Simulation summary

Q: What does harmonic transition-state theory on r²SCAN+rVV10//rev-vdW-DF2 give for the reaction SiH2I2* → SiHI2* + H* on Si-terminated MnP-type RhSi(011) (axes b < a < c) (remark: the same calculation in rev-vdW-DF2 missed its lab check on barriers; it probably has a faster way to split; the saddle is mainly another motion than the bond's breaking)?
A: The log10 of the forward rate constant in s⁻¹ at 200 °C is 11.9, the log10 of the forward rate constant in s⁻¹ at 300 °C is 12.0, the log10 of the forward rate constant in s⁻¹ at 400 °C is 12.1, the lg(k_rev/s⁻¹) at 300 °C, site-normalised, unit coverages is -1.2 and the log₁₀ of the surface reaction probability per collision from the gas phase at 300 °C is 0.0.

Q: What does harmonic transition-state theory on RPBE//rev-vdW-DF2 give for the decomposition of adsorbed BOC(CH3)(CHC(CH3)(O)) to adsorbed acetylacetonate and adsorbed atomic boron on the (111) surface of copper (acac: acetylacetonate)?
A: The log10 of the forward rate constant in s⁻¹ at 200 °C is -11.6, the log10 of the forward rate constant in s⁻¹ at 300 °C is -7.4, the log10 of the forward rate constant in s⁻¹ at 400 °C is -4.4 and the lg(k_rev/s⁻¹) at 300 °C, site-normalised, unit coverages is 10.7.

Q: What does harmonic transition-state theory on RPBE//rev-vdW-DF2 give for the reaction Si2H6* + I* → SiH3SiH2* + HI* on Si-terminated NbSi2(10-12) (remark: only an estimate, as no saddle converged)?
A: The common logarithm of the rate constant of the forward reaction in s⁻¹ per site, at 200 °C and unit coverages is 0.3, the common logarithm of the rate constant of the forward reaction in s⁻¹ per site, at 300 °C and unit coverages is 2.6, the common logarithm of the rate constant of the forward reaction in s⁻¹ per site, at 400 °C and unit coverages is 4.2 and the lg(k_rev/s⁻¹) at 300 °C, site-normalised, unit coverages is 10.0.

Q: What does harmonic transition-state theory on RPBE//rev-vdW-DF2 give for the reaction Al(MeCp)(CH3)* → Al(CH3)* + (MeCp)* on Al/Sc-terminated Al3Sc(111) (remark: the saddle has no imaginary mode on a rigid slab)?
A: The log10 of the forward rate constant in s⁻¹ at 200 °C is 13.0, the log10 of the forward rate constant in s⁻¹ at 300 °C is 13.1, the log10 of the forward rate constant in s⁻¹ at 400 °C is 13.1 and the lg(k_rev/s⁻¹) at 300 °C, site-normalised, unit coverages is 4.9.

Task: estimate the harmonic transition-state theory on r²SCAN+rVV10//rev-vdW-DF2 result for CCC* → C2* + C* on Si-terminated tetragonal MoSi2(112) (remark: the same calculation in rev-vdW-DF2 missed its lab check on barriers; the surface itself rearranges).
Answer: log10 of the forward rate constant in s⁻¹ at 200 °C -7.7, log10 of the forward rate constant in s⁻¹ at 300 °C -4.1, log10 of the forward rate constant in s⁻¹ at 400 °C -1.6 and lg(k_rev/s⁻¹) at 300 °C, site-normalised, unit coverages 7.1

Task: estimate the harmonic transition-state theory on RPBE//rev-vdW-DF2 result for the decomposition of adsorbed SiBrI3 to adsorbed SiI3 and adsorbed Br on silicon-terminated TiSi(210) (indexed with b < c < a) (remark: an adsorbate has partly split; it probably has a faster way to split; no saddle was found on the path).
Answer: log10 of the forward rate constant in s⁻¹ at 200 °C 10.6, log10 of the forward rate constant in s⁻¹ at 300 °C 11.1, log10 of the forward rate constant in s⁻¹ at 400 °C 11.4 and lg(k_rev/s⁻¹) at 300 °C, site-normalised, unit coverages 6.2

Task: estimate the harmonic transition-state theory on optB88-vdW//rev-vdW-DF2 result for the elementary step CH3CHCHC(CH3)O* + * → CH3CCHC(CH3)O* + H* on RuAl(100) with Al termination (remark: the same calculation in rev-vdW-DF2 missed its lab check on barriers).
Answer: log10 of the forward rate constant in s⁻¹ at 200 °C 0.8, log10 of the forward rate constant in s⁻¹ at 300 °C 3.0, log10 of the forward rate constant in s⁻¹ at 400 °C 4.6, lg(k_rev/s⁻¹) at 300 °C, site-normalised, unit coverages 9.2 and log₁₀ of the surface reaction probability per collision from the gas phase at 300 °C 0.0

Task: estimate the harmonic transition-state theory on rev-vdW-DF2 result for cleavage of hydrogen from surface-bound CH2, with CH and H both staying adsorbed, on C54-TiSi2(111) terminated by silicon (remark: this method missed its lab check on barriers).
Answer: log10 of the forward rate constant in s⁻¹ at 200 °C 7.4, log10 of the forward rate constant in s⁻¹ at 300 °C 8.4, log10 of the forward rate constant in s⁻¹ at 400 °C 9.1 and lg(k_rev/s⁻¹) at 300 °C, site-normalised, unit coverages 7.2